Computed values

Task: estimate the optB88-vdW result for Zr2PtGa3 (space group P63/mmc).
Answer: DOS near EF (about ±0.4 eV) 0.756 states/eV per atom

Q: What does HSE06+D3(BJ) give for Bi2In2Te5S (space group Pm, no. 6) (remark: doubtful)?
A: The conduction-band effective mass is 0.17 m₀.

Task: estimate the r²SCAN result for the (110) surface of InGaAlP3 (space group Cmc21) (11.6 Å film).
Answer: surface energy σ 0.77 J/m2

Q: What does PET-OMat-S (machine-learned potential) give for a neutral In vacancy (site 2 of 3) in CoIn6 (space group P4/mmm) (28-atom cell, In-rich)?
A: The energy of formation is 0.31 eV.